DFT results

An In atom (bonded to 6 O; 2.99 Å from the defect) at interstitial H (charge -1; as H on metal; nearest metals Zn at 1.7 Å, In at 1.9 Å, In at 3.0 Å, In at 3.3 Å and Ga at 3.4 Å) in amorphous InGaZnO_x (In/Ga/Zn molar ratio 3/1/1) was studied in DFT (r2SCAN) (remark: not checked against measurements; a learned potential made the glass; usually not the lowest form at this charge; without the cell's charged background, about 0.2 eV higher per unit of positive charge; with the core hole its sign may differ), where its initial-state In 1s core-level shift (CLS) from the mean In binding energy in the defect-free film equals 0.77 eV and its In 1s binding energy shift in the initial-state approximation, relative to the same atom without the defect equals -0.02 eV.
An In atom (bonded to 6 O; 3.33 Å from the defect) at an O vacancy holding one H (charge +1; as H on metal; the missing O was bonded to 1 In and 2 Ga; nearest metals Ga at 1.8 Å, In at 2.3 Å, Ga at 2.7 Å, In at 3.6 Å and In at 3.6 Å) in amorphous InGaZnO_x (In/Ga/Zn molar ratio 4/1/1) was studied in DFT (r2SCAN) (remark: not checked against measurements; a learned potential made the glass; without the cell's charged background, about 0.2 eV higher per unit of positive charge; with the core hole its sign may differ), where its initial-state In 1s core-level shift (CLS) from the mean In binding energy in the defect-free film equals 0.59 eV and its In 1s binding energy shift in the initial-state approximation, relative to the same atom without the defect equals 0.01 eV.
An In atom (with a share of the trapped electrons; neighbours O at 2.15, 2.22, 2.23 and 2.36 Å; nearest metal Zn at 2.52 Å; 2.73 Å from the defect) at an O vacancy holding one H (charge -1; as H on metal; the missing O was bonded to 1 In, 1 Ga and 2 Zn; nearest metals Ga at 1.5 Å, Zn at 1.9 Å, Zn at 2.6 Å, In at 2.7 Å and Ga at 3.6 Å) in amorphous InGaZnO_x (In/Ga/Zn molar ratio 1/3/2) was studied in DFT (r2SCAN) (remark: not checked against measurements; a learned potential made the glass; it may ionize in a larger cell; metals trap two of the electrons, and in HSE06 such forms are almost never as stable as charge +1; without the cell's charged background, about 0.2 eV higher per unit of positive charge; with the core hole its sign may differ), where its initial-state In 1s core-level shift (CLS) from the mean In binding energy in the defect-free film equals -0.25 eV and its In 1s binding energy shift in the initial-state approximation, relative to the same atom without the defect equals -0.43 eV.
Within DFT (r2SCAN), an In atom (bonded to 5 O; 2.57 Å from the defect) at an O vacancy (charge +2; the missing O was bonded to 2 In and 1 Ga; nearest metals In at 2.5 Å, In at 2.6 Å, Ga at 2.6 Å, Ga at 3.2 Å and Zn at 3.2 Å) in amorphous InGaZnO4 generated with a cooling rate of 3 K/ps (remark: not checked against measurements; a learned potential made the glass; without the cell's charged background, about 0.2 eV higher per unit of positive charge; with the core hole its sign may differ) is found to have an initial-state In 1s core-level shift (CLS) from the mean In binding energy in the defect-free film of 0.29 eV and an In 1s binding energy shift in the initial-state approximation, relative to the same atom without the defect of 0.30 eV.
An In atom (bonded to 5 O; 2.33 Å from the defect) at an O vacancy (charge 0; the missing O was bonded to 3 In; nearest metals In at 1.8 Å, In at 1.9 Å, In at 2.3 Å, Zn at 3.1 Å and Zn at 3.2 Å) in amorphous In-Zn-O with In:Zn = 1:5 was studied in DFT (r2SCAN) (remark: not checked against measurements; a learned potential made the glass; with the core hole its sign may differ), where its initial-state In 1s core-level shift (CLS) from the mean In binding energy in the defect-free film equals 0.30 eV and its In 1s binding energy shift in the initial-state approximation, relative to the same atom without the defect equals 0.42 eV.
An In atom (bonded to 6 O; to 5 O without the defect; 2.81 Å from the defect) at an O vacancy (charge +2; the missing O was bonded to 3 In and 1 Ga; nearest metals Ga at 2.1 Å, In at 2.3 Å, In at 2.4 Å, In at 2.8 Å and Zn at 2.9 Å) in amorphous InGaZnO_x (In/Ga/Zn molar ratio 3/2/1) was studied in DFT (r2SCAN) (remark: not checked against measurements; a learned potential made the glass; includes a lasting rearrangement of the glass; without the cell's charged background, about 0.2 eV higher per unit of positive charge; with the core hole its sign may differ), where its initial-state In 1s core-level shift (CLS) from the mean In binding energy in the defect-free film equals -0.07 eV and its In 1s binding energy shift in the initial-state approximation, relative to the same atom without the defect equals -0.27 eV.
An In atom (bonded to 6 O; 3.99 Å from the defect) at an O vacancy (charge +2; the missing O was bonded to 1 In, 2 Ga and 1 Zn; nearest metals Zn at 2.0 Å, In at 2.1 Å, Ga at 2.2 Å, Ga at 2.3 Å and In at 3.7 Å) in amorphous InGaZnO_x (In/Ga/Zn molar ratio 3/1/2) was studied in DFT (r2SCAN) (remark: not checked against measurements; a learned potential made the glass; includes a lasting rearrangement of the glass; without the cell's charged background, about 0.2 eV higher per unit of positive charge; with the core hole its sign may differ), where its initial-state In 1s core-level shift (CLS) from the mean In binding energy in the defect-free film equals -0.24 eV and its In 1s binding energy shift in the initial-state approximation, relative to the same atom without the defect equals 0.15 eV.
An In atom (bonded to 5 O; 2.75 Å from the defect) at interstitial H (charge +1; as a hydroxyl; nearest metals In at 2.7 Å, In at 2.7 Å, In at 2.8 Å, In at 2.8 Å and In at 2.9 Å) in amorphous InGaZnO_x (In/Ga/Zn molar ratio 10/1/1) was studied in DFT (r2SCAN) (remark: not checked against measurements; a learned potential made the glass; without the cell's charged background, about 0.2 eV higher per unit of positive charge; with the core hole its sign may differ), where its initial-state In 1s core-level shift (CLS) from the mean In binding energy in the defect-free film equals 0.20 eV and its In 1s binding energy shift in the initial-state approximation, relative to the same atom without the defect equals 0.26 eV.
An In atom (bonded to 7 O; 3.91 Å from the defect) at an O vacancy holding one H (charge +1; as H on metal; the missing O was bonded to 1 In and 3 Zn; nearest metals Zn at 1.8 Å, In at 2.1 Å, Zn at 2.4 Å, Zn at 2.4 Å and In at 3.6 Å) in amorphous In-Ga-Zn oxide (In:Ga:Zn = 5:1:6) was studied in DFT (r2SCAN) (remark: not checked against measurements; a learned potential made the glass; without the cell's charged background, about 0.2 eV higher per unit of positive charge; with the core hole its sign may differ), where its initial-state In 1s core-level shift (CLS) from the mean In binding energy in the defect-free film equals 0.11 eV and its In 1s binding energy shift in the initial-state approximation, relative to the same atom without the defect equals 0.09 eV.
An In atom (bonded to 6 O; 2.76 Å from the defect) at interstitial H (charge -1; as H on metal; nearest metals Zn at 1.7 Å, In at 1.8 Å, Zn at 2.5 Å, In at 2.8 Å and Zn at 3.3 Å) in amorphous In-Zn-O with In:Zn = 1:1 was studied in DFT (r2SCAN) (remark: not checked against measurements; a learned potential made the glass; usually not the lowest form at this charge; without the cell's charged background, about 0.2 eV higher per unit of positive charge; with the core hole its sign may differ), where its initial-state In 1s core-level shift (CLS) from the mean In binding energy in the defect-free film equals 0.18 eV and its In 1s binding energy shift in the initial-state approximation, relative to the same atom without the defect equals 0.06 eV.
An In atom (bonded to 5 O and 1 H; to 5 O without the defect; 1.96 Å from the defect) at interstitial H (charge -1; as H on metal; nearest metals Zn at 1.7 Å, In at 2.0 Å, Ga at 2.7 Å, In at 3.2 Å and In at 3.3 Å) in amorphous In-Ga-Zn oxide (In:Ga:Zn = 2:1:1) was studied in DFT (r2SCAN) (remark: not checked against measurements; a learned potential made the glass; usually not the lowest form at this charge; without the cell's charged background, about 0.2 eV higher per unit of positive charge; with the core hole its sign may differ), where its initial-state In 1s core-level shift (CLS) from the mean In binding energy in the defect-free film equals 0.17 eV and its In 1s binding energy shift in the initial-state approximation, relative to the same atom without the defect equals -0.17 eV.
Within DFT (r2SCAN), an In atom (bonded to 5 O; 2.53 Å from the defect) at interstitial H (charge +1; as a hydroxyl; nearest metals Zn at 2.3 Å, Zn at 2.4 Å, Zn at 2.4 Å, In at 2.5 Å and Ga at 3.0 Å) in amorphous InGaZnO_x (In/Ga/Zn molar ratio 4/2/3) (remark: not checked against measurements; a learned potential made the glass; without the cell's charged background, about 0.2 eV higher per unit of positive charge; with the core hole its sign may differ) is found to have an initial-state In 1s core-level shift (CLS) from the mean In binding energy in the defect-free film of 0.26 eV and an In 1s binding energy shift in the initial-state approximation, relative to the same atom without the defect of 0.30 eV.